Compound, Symmetry, Functional, Electron band mass [m_0]
ordered Ge0.3Si0.7, Imm2, GFN1-xTB (tight binding), 0.32